First-principles data

With EAM (force field), we obtain for PdNi (space group Pmmn) a bulk elastic modulus of 158 GPa.